1. rock-salt CdS (space group Fm-3m), Er substituting for Cd, 1 in 16: HSE06 (remark: doubtful) total magnetization of the cell 3 μB, maximum spin magnetic moment on a single atom 3.006 μB
2. TiMoC (space group R3m), (11-20) surface, 4.5 Å film: HISS calculated band gap 0.00 eV
3. chalcopyrite silver gallium diselenide (space group I-42d), aluminum incorporated on the gallium sublattice (AlGa), 1 in 10: PBEsol substitution energy E_sub -0.64 eV
4. NbRhCoGa (space group I-4m2): r²SCAN density of electronic states g(E) within roughly 0.4 eV on either side of the Fermi level 0.547 states/eV per atom
5. delafossite silver indium oxide, platinum incorporated on the indium sublattice (PtIn), 1 in 7: r²SCAN substitution energy E_sub 3.83 eV
6. Cu7Zn2, (10-10) film, about 12 Å thick: PBEsol lattice constant a 2.555 Å, unit-cell edge length b 6.930 Å, mean distance to the closest neighbouring atom 2.444 Å, thickness excluding van der Waals radii 10.33 Å
7. Cs2SrSn2Se4(010) surface (space group C2/m), 8.5 Å film: HISS (remark: doubtful: it includes the strain energy of another functional's geometry) surface energy 0.23 J m-2
8. Sr2TiO3F2 (space group P4/nmm), (100) surface, 5.6 Å film: BEEF-vdW EA 2.88 eV
9. In2Al4P5As (space group P3m1), Sn substituting for In (site 1 of 2), 25% Sn: PBEsol calculated gap between the highest occupied and lowest unoccupied levels 0.000 eV
10. B6N3P2As (space group P3m1), neutral nitrogen-site vacancy (VN) (site 2 of 3), 48-atom cell: LDA density of electronic states g(E) within roughly 0.4 eV on either side of the Fermi level 0.081 states/eV per atom
11. Au4Ag (space group C2/m), cadmium incorporated on the gold sublattice (CdAu), 1 in 24: PBEsol density of electronic states g(E) within roughly 0.4 eV on either side of the Fermi level 0.275 states/eV per atom
12. PbN3Br(010) surface (space group Pnma), 4.2 Å film: HSE06 ionization energy 6.90 eV